When NH₃(ads) → NH₂(ads) + H(ads) over N-precovered (6.2 per nm²) Ru/Si-terminated RuSi(110) of the CsCl type (0.97 nm² cell) is calculated with harmonic transition-state theory on RPBE//rev-vdW-DF2 (remark: the surface itself rearranges; an adsorbed state may be short-lived), the log10 of the backward rate constant in s⁻¹ (300 °C, per site at unit coverages) is 7.5.